{"compound": "one H substituting for O in amorphous Ga2O3", "system": "defect charge -1, H bridging two Ga at 1.58 and 1.90 Å, H to nearest O 2.23 Å", "method": "DFT (r2SCAN)", "remark": "a learned potential made the glass; this method's wavenumbers just missed their lab check", "wavenumber of the stiffest harmonic H mode [1/cm]": 1929, "net atomic charge of H from Bader analysis [e]": -0.46}
{"compound": "an O vacancy holding one H in amorphous In-Ga oxide (In:Ga = 1:5)", "system": "charge +1, with H bonded to Ga at 1.61 Å, In at 1.97 Å, and 2.54 Å from the nearest O", "method": "DFT (r2SCAN)", "remark": "a learned potential made the glass; this method's wavenumbers just missed their lab check", "wavenumber of the stiffest harmonic H mode [1/cm]": 1799, "net atomic charge of H from Bader analysis [e]": -0.46}
{"compound": "interstitial hydrogen in amorphous indium gallium oxide (In:Ga = 3:1)", "system": "defect charge -1, H bridging two In at 1.84 and 2.06 Å, H to nearest O 2.44 Å", "method": "DFT (r2SCAN)", "remark": "a learned potential made the glass; this method's wavenumbers just missed their lab check", "wavenumber of the stiffest harmonic H mode [1/cm]": 1434, "net atomic charge of H from Bader analysis [e]": -0.44}
{"compound": "interstitial hydrogen in amorphous indium zinc oxide (In:Zn = 1:2)", "system": "total charge -1, r(H–Zn) = 1.83 Å, r(H–In) = 1.89 and 2.28 Å, r_min(H···O) = 2.41 Å", "method": "DFT (r2SCAN)", "remark": "a learned potential made the glass; this method's wavenumbers just missed their lab check", "wavenumber of the stiffest harmonic H mode [1/cm]": 1352, "net atomic charge of H from Bader analysis [e]": -0.47}
{"compound": "V_O containing one H in amorphous In_1Ga_1Zn_4O_x", "system": "defect charge -1, H bridging two Zn at 1.62 and 1.69 Å, H to nearest O 2.72 Å", "method": "DFT (r2SCAN)", "remark": "a learned potential made the glass; this method's wavenumbers just missed their lab check", "wavenumber of the stiffest harmonic H mode [1/cm]": 1772, "net atomic charge of H from Bader analysis [e]": -0.46}
{"compound": "V_O containing one H in amorphous In_5Ga_1Zn_6O_x", "system": "defect charge -1, H bridging two Zn at 1.59 and 1.68 Å, H to nearest O 2.30 Å", "method": "DFT (r2SCAN)", "remark": "a learned potential made the glass; this method's wavenumbers just missed their lab check", "wavenumber of the stiffest harmonic H mode [1/cm]": 1790, "net atomic charge of H from Bader analysis [e]": -0.45}
{"compound": "single H trapped at an O vacancy in amorphous In–Ga–O with an In:Ga cation ratio of 1:2", "system": "q = -1, H–Ga = 1.55 Å, nearest O at 2.43 Å from H", "method": "DFT (r2SCAN)", "remark": "a learned potential made the glass; this method's wavenumbers just missed their lab check", "wavenumber of the stiffest harmonic H mode [1/cm]": 1951, "net atomic charge of H from Bader analysis [e]": -0.43}
{"compound": "H_i in a-In-Ga-Zn-O (In:Ga:Zn = 2:1:1)", "system": "q = -1, H–In = 1.80 Å, nearest O at 2.62 Å from H", "method": "DFT (r2SCAN)", "remark": "a learned potential made the glass; this method's wavenumbers just missed their lab check", "wavenumber of the stiffest harmonic H mode [1/cm]": 1502, "net atomic charge of H from Bader analysis [e]": -0.44}
{"compound": "oxygen vacancy containing a single hydrogen atom, low-density amorphous InGaZnO4, 4.75 g/cc", "system": "total charge -1, r(H–Zn) = 1.69 Å, r(H–In) = 1.84 Å, r(H···O) = 2.84 Å to the nearest O", "method": "DFT (r2SCAN)", "remark": "a learned potential made the glass; this method's wavenumbers just missed their lab check", "wavenumber of the stiffest harmonic H mode [1/cm]": 1633, "net atomic charge of H from Bader analysis [e]": -0.43}
{"compound": "single H trapped at an O vacancy in amorphous In–Ga–O with an In:Ga cation ratio of 2:1", "system": "total charge -1, r(H–Ga) = 1.73 Å, r(H–In) = 1.82 Å, r(H···O) = 2.34 Å to the nearest O", "method": "DFT (r2SCAN)", "remark": "a learned potential made the glass; this method's wavenumbers just missed their lab check", "wavenumber of the stiffest harmonic H mode [1/cm]": 1833, "net atomic charge of H from Bader analysis [e]": -0.46}
{"compound": "H_i in a-In-Ga-Zn-O (In:Ga:Zn = 1:3:2)", "system": "defect charge -1, H bridging two Zn at 1.66 and 1.67 Å, H to nearest O 2.57 Å", "method": "DFT (r2SCAN)", "remark": "a learned potential made the glass; this method's wavenumbers just missed their lab check", "wavenumber of the stiffest harmonic H mode [1/cm]": 1707, "net atomic charge of H from Bader analysis [e]": -0.43}
{"compound": "H_i in a-In-Ga-Zn-O (In:Ga:Zn = 1:2:1)", "system": "total charge -1, r(H–Zn) = 1.65 Å, r(H–Ga) = 1.81 Å, r(H···O) = 2.43 Å to the nearest O", "method": "DFT (r2SCAN)", "remark": "a learned potential made the glass; this method's wavenumbers just missed their lab check", "wavenumber of the stiffest harmonic H mode [1/cm]": 1566, "net atomic charge of H from Bader analysis [e]": -0.47}
{"compound": "V_O containing one H in amorphous In_1Ga_3Zn_6O_x", "system": "defect charge +1, H bridging two Zn at 1.65 and 1.68 Å, H to nearest O 2.76 Å", "method": "DFT (r2SCAN)", "remark": "a learned potential made the glass; this method's wavenumbers just missed their lab check", "wavenumber of the stiffest harmonic H mode [1/cm]": 1718, "net atomic charge of H from Bader analysis [e]": -0.44}
{"compound": "H_i in a-In-Ga-Zn-O (In:Ga:Zn = 1:4:1)", "system": "defect charge -1, H bridging two In at 1.73 and 2.36 Å, H to nearest O 2.57 Å", "method": "DFT (r2SCAN)", "remark": "a learned potential made the glass; this method's wavenumbers just missed their lab check", "wavenumber of the stiffest harmonic H mode [1/cm]": 1715, "net atomic charge of H from Bader analysis [e]": -0.38}
{"compound": "interstitial hydrogen in amorphous gallium zinc oxide (Ga:Zn = 1:2)", "system": "defect charge -1, H bridging two Zn at 1.61 and 1.67 Å, H to nearest O 2.40 Å", "method": "DFT (r2SCAN)", "remark": "a learned potential made the glass; this method's wavenumbers just missed their lab check", "wavenumber of the stiffest harmonic H mode [1/cm]": 1616, "net atomic charge of H from Bader analysis [e]": -0.39}
{"compound": "interstitial hydrogen in amorphous indium zinc oxide (In:Zn = 2:1)", "system": "total charge -1, r(H–Zn) = 1.67 Å, r(H–In) = 1.86 Å, r(H···O) = 2.49 Å to the nearest O", "method": "DFT (r2SCAN)", "remark": "a learned potential made the glass; this method's wavenumbers just missed their lab check", "wavenumber of the stiffest harmonic H mode [1/cm]": 1660, "net atomic charge of H from Bader analysis [e]": -0.45}